non-crystalline InGaZnO4, O atom (bonded to 2 In, 1 Ga and 1 Zn; 3.71 Å from the defect) at interstitial H (charge +1; as a hydroxyl; nearest metals Ga at 2.3 Å, Zn at 2.5 Å, Zn at 2.5 Å, In at 2.6 Å and Zn at 2.7 Å) by HSE06 on r2SCAN geometries (remark: such values missed their lab check; a learned potential made the glass; the sign means little, as η is near 1) => ¹⁷O C_Q 2.40 MHz
dried non-crystalline SiO2 with strained, surface-exposed Si and free OH at an areal density of 1.4 nm⁻², N atom (in H6NSi2; bonded to 2 Si, and to Si of the surface) of reacted trisilylamine (split into H6NSi2 (on Si) and SiH3 (on O)), surface coverage 0.69 nm⁻² by HSE06 ΔSCF on r2SCAN+rVV10 geometries (remark: not checked against measurements; one small patch, and a learned potential made the glass; the surface is metastable, as it has a lower form; other products may be lower) => ΔEB(N 1s) relative to N bound to 3 Si in SiH3(NSi2H6)(g) -0.24 eV